monoclinic Cl7In2Mn2Tl in C2/m was studied in HSE06, where its maximum absolute local magnetic moment on Mn (atomic-sphere integration) equals 4.43 Bohr magnetons.